Simulation summary

| compound | space group | system | lab value | theory | remark | result |
|---|---|---|---|---|---|---|
| ZnCdO2 | No. 123 | - | - | rSCAN | doubtful | electronic DOS in a window of about ±0.2 eV centered on the Fermi energy 0.012 states/eV per atom |
| Sr2HfZrO6 | No. 225 | at 5 GPa | - | LDA | - | shear modulus (VRH average) 109.7 GPa; modulus of elasticity (Hill average) 278.9 GPa; C11 432.7 GPa; C12 89.24 GPa; C44 80.55 GPa |
| CsW2N6 | No. 227 | - | - | PW91 | - | electronic DOS in a window of about ±0.4 eV centered on the Fermi energy 1.008 states/eV per atom |
| Ti2CSi | No. 166 | at 2 GPa | - | LDA (VWN) | - | electronic DOS in a window of about ±0.2 eV centered on the Fermi energy 0.464 states/eV per atom; average band velocity magnitude at E_F 3.912 10⁵ m/s |
| MgCdB4C4 | No. 10 | - | - | PBE | - | harmonic mean of the directional hole effective masses 0.902 m_0 |
| auricupride (Cu3Au) | - | - | band gap = 0 eV (a metal, no gap) | PBEsol | - | calculated energy gap 0.0 eV |
| Sc3Al2InN6 | No. 12 | - | - | r2SCAN | - | harmonic mean of the directional hole effective masses 0.362 m_0 |
| 2H-WS2 | No. 194 | - | band gap = 1.35 eV (2H, bulk) | LDA | - | calculated energy gap 0.9 eV |
| W2S3Se | - | two-dimensional structure, +1.5% uniaxial strain along a shortest lattice vector | - | PBE0@PBE | doubtful | conduction band minimum below the vacuum level 2.9 eV |
| In2NAs | No. 160 | - | - | PBEsol | doubtful | average band velocity magnitude at E_F 3.632 10⁵ m/s |
| MgAg4Cd2Sn | R-3m | -1.5% uniaxial strain along [0001] | - | TPSS | - | electronic DOS in a window of about ±0.2 eV centered on the Fermi energy 0.268 states/eV per atom |
| SnO2 | P6222 | - | SnO2 (P42/mnm): band gap = 3.5 eV (n-type electrode) | TPSS | - | calculated minimum direct band gap 2.268 eV |
| ZnHgSeTe | No. 25 | +1.5% biaxial strain in the (001) plane | - | PBE | - | cell parameter a 4.420 Å; b-axis lattice constant 4.472 Å; c-axis length 6.128 Å; density 6.478 g/cc; average nearest-neighbour interatomic distance 2.633 Å; shortest Te–neighbor distance in the first coordination shell 2.679 Å |
| 4H-SiC | P63mc | -0.75% biaxial strain in the (0001) plane | unstrained SiC (4H, P63mc): a = 3.073, c = 10.115 Å; unstrained SiC (mixed 4H and 6H, P63mc): density = 3.21 g/cm³ (ceramic, sintered with 1.5 wt% C added, about 0.6 wt% O in powder) | PBE | - | cell parameter a 3.071 Å; c-axis length 10.14 Å; density 3.215 g/cc; average nearest-neighbour interatomic distance 1.884 Å; shortest Si–neighbor distance in the first coordination shell 1.882 Å; maximum distance from Si to its first-shell neighbors 1.903 Å |
| BaSrF2Cl2 | No. 74 | - | - | PBE | - | cell parameter a 6.081 Å; b-axis lattice constant 6.123 Å; c-axis length 14.37 Å; density 4.146 g/cc; average nearest-neighbour interatomic distance 2.768 Å; shortest Ba–neighbor distance in the first coordination shell 2.677 Å |
| 2H-AlP | - | - | AlP (phase not stated): smallest direct gap = 3.62 eV (77 K) | HSE06@PBE | - | calculated minimum direct band gap 3.227 eV |
| TiRuV4W2O20 | Pm | +1.2% uniaxial strain along [001] | - | PBE | - | maximum distance from O to its first-shell neighbors 2.022 Å; average lateral strain -0.291 % |
| SnGeO2S2 | Cmmm | - | - | MS2 | doubtful | electronic DOS in a window of about ±0.2 eV centered on the Fermi energy 0.072 states/eV per atom |
| SrCaO2 | No. 187 | - | - | GW (G0W0 from PBE) | - | calculated minimum direct band gap 4.856 eV |
| Ga4PAs2Sb | No. 160 | +3% biaxial strain in the (0001) plane | - | GFN1-xTB (tight binding) | - | atomic volume 26 Å³/atom |
| La3Ge2N3O4 | No. 119 | - | - | LAK | - | average electron effective mass 0.32 m_0 |
| TaNbN | No. 8 | +4.5% biaxial strain in the (001) plane | - | LAK | - | electronic DOS in a window of about ±0.2 eV centered on the Fermi energy 0.361 states/eV per atom |
| CdHgSeTe | No. 160 | at 1 GPa | - | Stillinger-Weber (force field) | - | atomic volume 30 Å³/atom |
| Hf4CN | I-4m2 | - | - | PET-OMat-S (machine-learned potential) | - | atomic volume 16 Å³/atom |